Simulation summary

vdW-DF3-opt1 predicts that the (112̄0) surface plane of ZrTa₂NbN₄ (space group P6̄m2, #187) (7.5 Å thick film) has an average DOS within approximately ±0.2 eV of the Fermi level of 0.640 states/eV per atom. HSE gives a (101̄1) surface slab of LaCu₂P₂ (thickness: approx. 12 Å, indexing: ordered cell) an average DOS within approximately ±0.2 eV of the Fermi level of 0.483 states/eV per atom. LDA predicts that the (001) surface of NpB12 (space group Fm-3m) (11.1 Å film) has an average DOS within approximately ±0.2 eV of the Fermi level of 0.631 states/eV per atom, a spin polarization around the Fermi energy of 36.72 % and a largest atomic spin magnetic moment of 2.860 Bohr magnetons. HISS predicts that the (001) surface of Mn2Ni4Zn3 (space group C2/m) (14.7 Å film) has an average DOS within approximately ±0.2 eV of the Fermi level of 0.288 states/eV per atom, a spin polarization around the Fermi energy of -16.89 % and a largest atomic spin magnetic moment of 4.158 Bohr magnetons. GGA-PBEsol gives the (1 0 1) surface plane of Sr₄Zn (space group I4/m, #87) (14.9 Å thick film) an average DOS within approximately ±0.2 eV of the Fermi level of 1.297 states/eV per atom. r2SCAN+D3(BJ) predicts that the (112̄0) surface plane of BaCaPt₂Ga₂ (space group P3̄m1, #164) (6.6 Å thick film) (remark: doubtful) has an average DOS within approximately ±0.2 eV of the Fermi level of 0.520 states/eV per atom. HLE17 predicts that the (0 1 0) surface plane of MnPdTe₄ (space group C2/m, #12) (4.0 Å thick film) has an average DOS within approximately ±0.2 eV of the Fermi level of 0.706 states/eV per atom, a spin polarization around the Fermi energy of 7.16 % and a largest atomic spin magnetic moment of 4.096 Bohr magnetons. v2-sregTM gives the (112̄0) surface plane of Ti₃MoAl₂ (space group P3̄m1, #164) (8.9 Å thick film) an average DOS within approximately ±0.2 eV of the Fermi level of 0.975 states/eV per atom. GGA-PBEsol gives the (101̄0) surface plane of In₃Ga₄Ge₂ (space group P6̄2m, #189) (6.3 Å thick film) an average DOS within approximately ±0.2 eV of the Fermi level of 0.298 states/eV per atom. rVV10 gives the (0 0 1) surface plane of Ti₂ZnN (space group Cmcm, #63) (8.3 Å thick film) an average DOS within approximately ±0.2 eV of the Fermi level of 0.752 states/eV per atom. GGA-PBEsol gives PuPd₂Si₂ (space group I4/mmm, #139) (remark: not the ground state) an average DOS within approximately ±0.2 eV of the Fermi level of 1.915 states/eV per atom, a spin polarization around the Fermi energy of 63.60 % and a largest atomic spin magnetic moment of 4.962 Bohr magnetons. BEEF-vdW predicts that the (112̄0) surface plane of MnCuGa (space group P6̄m2, #187) (6.1 Å thick film) has an average DOS within approximately ±0.2 eV of the Fermi level of 0.634 states/eV per atom, a spin polarization around the Fermi energy of -38.24 % and a largest atomic spin magnetic moment of 3.371 Bohr magnetons.